Computed values

La3AlSn2 (Pnma)
functional: DFT-r2SCAN
V_zz at the Al nucleus: -1.75 ×10²¹ V/m²
asymmetry parameter of the electric field gradient at Al: 0.16
magnitude of the Al quadrupole coupling constant: 6.20 MHz
highest nuclear quadrupole resonance frequency of aluminum: 1.85 MHz

VFePdPt (I-4m2)
functional: DFT-r2SCAN
V_zz at the Pd nucleus: -7.13 ×10²¹ V/m²
asymmetry parameter of the electric field gradient at Pd: 0.00
magnitude of the Pd quadrupole coupling constant: 114 MHz
highest nuclear quadrupole resonance frequency of palladium: 34.1 MHz

wurtzite aluminum antimonide (P63mc)
functional: r²SCAN+rVV10
V_zz at the Al nucleus: 0.089 ×10²¹ V/m²
asymmetry parameter of the electric field gradient at Al: 0.00
magnitude of the Al quadrupole coupling constant: 0.317 MHz
highest nuclear quadrupole resonance frequency of aluminum: 0.095 MHz
V_zz at the Sb nucleus: 1.47 ×10²¹ V/m²
asymmetry parameter of the electric field gradient at Sb: 0.00

AgMgRhCl6 (P-31c)
functional: DFT-r2SCAN
V_zz at the Ag nucleus: -2.28 ×10²¹ V/m²
asymmetry parameter of the electric field gradient at Ag: 0.00
V_zz at the Mg nucleus: 0.30 ×10²¹ V/m²
asymmetry parameter of the electric field gradient at Mg: 0.00
magnitude of the Mg quadrupole coupling constant: 1.44 MHz
highest nuclear quadrupole resonance frequency of magnesium: 0.432 MHz

Mg17Al11Si (Cm)
functional: DFT-r2SCAN
V_zz at the Si nucleus: 0.43 ×10²¹ V/m²
asymmetry parameter of the electric field gradient at Si: 0.69

W2Fe5AlB2 (P4/mbm)
functional: DFT-r2SCAN
V_zz at the W nucleus: -18.1 ×10²¹ V/m²
asymmetry parameter of the electric field gradient at W: 0.98
V_zz at the Al nucleus: -0.10 ×10²¹ V/m²
asymmetry parameter of the electric field gradient at Al: 0.00
magnitude of the Al quadrupole coupling constant: 0.337 MHz
highest nuclear quadrupole resonance frequency of aluminum: 0.101 MHz

Ti4AuAlC2 (P-6m2)
functional: DFT-r2SCAN
V_zz at the Al nucleus: -4.54 ×10²¹ V/m²
asymmetry parameter of the electric field gradient at Al: 0.00
magnitude of the Al quadrupole coupling constant: 16.1 MHz
highest nuclear quadrupole resonance frequency of aluminum: 4.83 MHz
V_zz at the C nucleus: 0.22 ×10²¹ V/m²
asymmetry parameter of the electric field gradient at C: 0.00

Mg30ZnSnO32 (P4/mmm)
functional: DFT-r2SCAN
V_zz at the Zn nucleus: -8.42 ×10²¹ V/m²
asymmetry parameter of the electric field gradient at Zn: 0.00
magnitude of the Zn quadrupole coupling constant: 24.8 MHz
highest nuclear quadrupole resonance frequency of zinc: 7.45 MHz
V_zz at the Sn nucleus: 1.04 ×10²¹ V/m²
asymmetry parameter of the electric field gradient at Sn: 0.00